Simulation summary

CsBiMn2I8 (R-3) / r2SCAN+U+rVV10 / formation energy -0.84 eV per atom